Simulation summary

formula  space group  system  theory  remark  result
Ag3Au (110) surface  Cmcm  9.9-Å-thick slab  HSE  -  density of states within about 0.2 eV of the Fermi level 0.186 states/eV per atom
Fe6SiGe2 (10-10) surface  P-62m  16.7-Å-thick slab  r²SCAN  -  density of states within about 0.2 eV of the Fermi level 0.493 states/eV per atom; spin polarisation near the Fermi level -49.17 %; largest spin moment on one atom 2.878 μB
NbMo2Pt  Ama2  (110) surface, 10.2 Å film  HSE  -  density of states within about 0.2 eV of the Fermi level 0.670 states/eV per atom
In4Rh2IrBa  R-3m  -  TM  -  density of states within about 0.2 eV of the Fermi level 0.530 states/eV per atom
FeCuO  P4/nmm  sheet, 1 layer  HSE  not the ground state  density of states within about 0.2 eV of the Fermi level 0.247 states/eV per atom; spin polarisation near the Fermi level -41.46 %; largest spin moment on one atom 3.744 μB
HfIrAl2  Cmcm  -  rev-vdW-DF2  -  density of states within about 0.2 eV of the Fermi level 0.445 states/eV per atom
Ni2Nb  -  thin (001)-oriented layer, roughly 11 angstroms thick, using the ordered phase's crystallographic axes, outermost niobium atoms replaced by vanadium  r²SCAN  -  density of states within about 0.2 eV of the Fermi level 0.691 states/eV per atom
Sc4HfRu  P4/mmm  (110) surface, 4.5 Å film  GGA-PBEsol  -  density of states within about 0.2 eV of the Fermi level 1.278 states/eV per atom
Co6TaSi6 (10-11) surface  P6/mmm  3.6-Å-thick slab  r²SCAN+rVV10  -  density of states within about 0.2 eV of the Fermi level 1.004 states/eV per atom
W2B3  Imm2  -  HISS  -  density of states within about 0.2 eV of the Fermi level 0.205 states/eV per atom
VRu2Zn  Fm-3m  (110) surface, 4.2 Å film  SOGGA  -  density of states within about 0.2 eV of the Fermi level 1.233 states/eV per atom
CuAu4 (100) surface  I4/m  12.8-Å-thick slab  vdW-DF-cx  -  density of states within about 0.2 eV of the Fermi level 0.266 states/eV per atom